Calculated properties

Ca2PO3N (Pnma); r2SCAN meta-GGA; E_form -2.65 eV/atom
Fe2CoIr (No. 225); r2SCAN+rVV10; total magnetic moment per atom 2.31 μB per atom
IrO2H (Pnnm); HSE06 hybrid DFT; calculated VBM–CBM gap 3.10 eV
SrHfP2 (No. 166); r2SCAN meta-GGA; E_form -1.40 eV/atom